Calculated properties

Formula, Space group, Case, Method, Remark, Formation enthalpy [eV per atom]
Hf2SnS6, #162, -, rVV10, -, -1.24
ordered Hf0.5Ti0.5Ni, #166, -, PET-OMat-S (machine-learned potential), -, -0.40
V5Al3, #119, -, optPBE-vdW, doubtful: it includes the strain energy of another functional's geometry, -0.16
PtNb2S6, #12, -, rev-vdW-DF2, -, -1.00
Zr6GaBi2, P-62m, -, rev-vdW-DF2, doubtful: it includes the strain energy of another functional's geometry, -0.41
Fr2TeCl6, #225, -, MS2, -, -1.39
Mn2FeGa, #225, -, hybrid DFT (HSE06), doubtful: it includes the strain energy of another functional's geometry, 0.21
Pb3Mg2Sn3S8, #8, -, DFT (r2SCAN), doubtful: it includes the strain energy of another functional's geometry, -0.76
Zn6InGa8, #148, -, hybrid DFT (HSE06), doubtful: it includes the strain energy of another functional's geometry, 0.08
scheelite-type cesium pertechnetate, #88, -, SOGGA, doubtful: it includes the strain energy of another functional's geometry, -1.76
K2LiRhH6, Fm-3m, -, DFT (r2SCAN), -, -0.41
Pb4SnSSe4, #87, -, revTPSS, doubtful: it includes the strain energy of another functional's geometry, -0.55
Au5CuSn6, #162, -, MACE-MPA-0 (machine-learned potential), -, -0.15
Cu2HgSiTe3S, Cm, -, hybrid DFT (HSE06), -, -0.28
Hf3Co4Si4, Immm, -, DFT (PBEsol), -, -0.88
Sc2Ge, #129, -, DFT (r2SCAN), -, -0.79
W4CoCuAl10, #47, -, PET-OMat-S (machine-learned potential), -, -0.10
Ge2BiSb3Te8, #6, -, rev-vdW-DF2, -, -0.14
Fe2NiZnN, #123, -, DFT (LDA), doubtful: it includes the strain energy of another functional's geometry, -0.29
TiRu5Al4, #123, -, OFR2, doubtful: it includes the strain energy of another functional's geometry, -0.68
CsCuAs, #12, -, DFT (r2SCAN), -, -0.39
Ca8Pd6CuAg, #42, -, SOGGA, doubtful: it includes the strain energy of another functional's geometry, -0.45
CrSb3S8, R-3m, -, rVV10, -, -0.38
B4P2AsSb, #160, -, hybrid DFT (HSE06), doubtful: it includes the strain energy of another functional's geometry, -0.08
AlBiSe, #11, -, GAM, doubtful: it includes the strain energy of another functional's geometry, 0.03
MgHg5SeTe5, Cm, -, DFT (PBEsol), -, -0.27
LiNbSO, #12, -, MACE-MPA-0+D3(BJ) (machine-learned potential), -, -1.81
MnGeS4, #12, -, rVV10, -, -0.51
K4NiPdTe4, #12, -, DFT (LDA), doubtful: it includes the strain energy of another functional's geometry, -0.72
ordered Sc0.75In0.25N, #59, -, r²SCAN+D3(BJ)-ATM+SOC, -, -1.67
Hf3VCo4Si4, #6, -, DFT (r2SCAN), -, -0.74
Ge3AsP2, #12, "sheet, 1 layer", r²SCAN+D3(BJ), -, 0.04